Simulation summary

| Crystal | Space group | System | Theory | Remark | Arrhenius activation energy at 300 °C of the net-transport (not tracer) diffusivity of Ni (along b) [eV] | Log10 of the net-transport (not tracer) diffusivity of Ni in cm²/s at 100 °C (along b) | Log10 of the net-transport (not tracer) diffusivity of Ni in cm²/s at 300 °C (along b) | Log10 of the net-transport (not tracer) diffusivity of Ni in cm²/s at 400 °C (along b) |
|---|---|---|---|---|---|---|---|---|
| Ni5Al3 | Cmmm | stoichiometric, a < b | PBEsol + transition-state theory with r2SCAN vibrations | the same calculation in r2SCAN missed its lab check on diffusion in compounds; a lower path may exist | 2.41 | -34.1 | -22.7 | -19.6 |